DFT results

compound; space group; system; functional; result; experiment
ordered In0.5Ga0.5Sb; No. 156; Si_{Sb} center (next to 3 Ga and 1 In), 1 in 18; r2SCAN; "a 4.439 Å; lattice constant c 7.368 Å; avg. dopant–NN distance (4 neighbors) 2.506 Å; change in average atomic volume -2.039 %"; -
gallium antimonide (GaSb); -; (110) face, 17.6 Å film; PW91; ionisation energy 4.37 eV; ionisation energy = 4.76 eV (single crystal, (110) face, photoelectric threshold)